{"compound": "Rh(CH2CHCH2)(CH2CHCH)* dissociation into Rh(CH2CHCH2)* and CH2CHCH* on Rh(100)", "method": "r2SCAN+rVV10//rev-vdW-DF2", "remark": "this method puts whole depositions too far uphill", "reaction energy for separately adsorbed reactants and products [eV]": -0.03}